r²SCAN+rVV10 with HSE06 band edges predicts that CdTe(110) covered by Cu6Sn5(001) (remark: this method failed a lab check: a barrier's change between two metals on one substrate) has an electron barrier of 0.41 eV and a hole barrier of 0.88 eV.
r²SCAN+rVV10 with HSE06 band edges predicts that MoO3(100) covered by ScPd3(110) (remark: this method failed a lab check: a barrier's change between two metals on one substrate) has an electron barrier of 0.26 eV and a hole barrier of 2.95 eV.
r²SCAN with hybrid band edges gives the GaN/amorphous HfO1.22N0.52 interface (remark: a learned potential made the glass; this method failed a lab check: barrier for electrons) an electron barrier of 0.974 eV.
r2SCAN predicts that the Ti2AlC/6H-SiC(000-1) metal-semiconductor junction has an interface energy of -1.02 J/m².
r2SCAN gives the interface between Hf3Ta and amorphous SiO2 (remark: a learned potential made the glass) an effective work function of 3.705 eV, a work function of the parted electrode of 3.431 eV and a unrelaxed work of separation of 3.547 J/m².
r²SCAN+rVV10 with HSE06 band edges predicts that In(101) on MgTiO3(10−14) (ilmenite structure) has an electron barrier of 0.97 eV.
r2SCAN predicts that the Ca5Ge3/Ge(100) metal-semiconductor junction has an interface energy of 0.13 J/m².
r²SCAN with HSE06 band edges predicts that ScH2 on diamond(001) (remark: this method failed its lab check) has an electron barrier of 3.97 eV and a hole barrier of 1.32 eV.
r²SCAN+rVV10 gives AlInAs2(100) [zincblende (110)] on top of Bi2OS2(001) a work of separation of 0.52 J/m², a shortest distance across of 2.43 Å and an interface dipole of 0.48 eV.
r²SCAN+rVV10 predicts that CuAl(11-2) on top of YbHg(110) has a work of separation of 2.11 J/m², a shortest distance across of 2.67 Å and a contact potential of 0.97 eV.
r2SCAN gives PtSn2 on Ge(001) an interface energy of 0.67 J/m².
r²SCAN+rVV10 gives TmTl(111) on top of Ag2SiS3(10-1) a shortest distance across of 2.62 Å and an interface dipole of -1.08 eV.
r²SCAN+rVV10 with HSE06 band edges predicts that Pnnm InS(100) on Cmcm Ta3N5(001) has a valence offset (film less substrate) of -1.85 eV and a conduction offset (film less substrate) of -2.20 eV.
r²SCAN+rVV10 with HSE06 band edges gives Nd2O3(0001) deposited on Sr2NI(0001) (remark: 4f levels left out) a valence offset (film less substrate) of -0.16 eV and a conduction offset (film less substrate) of 2.31 eV.
r²SCAN+rVV10 with HSE06 band edges predicts that rhombohedral LaAlO3(10-14) covered by YPt2(110) (remark: this method failed a lab check: a barrier's change between two metals on one substrate) has an electron barrier of 2.22 eV and a hole barrier of 3.03 eV.
r²SCAN+rVV10 predicts that CdSnP2(110) on top of AlGaAs2(100) [zincblende (110)] has a work of separation of 1.85 J/m², a shortest distance across of 2.33 Å and an interface dipole of 0.01 eV.